Computed values

r2SCAN predicts that Mg2NiTe3 (space group P6322) (remark: not the ground state; doubtful: the cell and its end members may not have kept one structure) has a formation energy referenced to the P63/mmc phases of MgTe and NiTe of 184.1 meV atom⁻¹.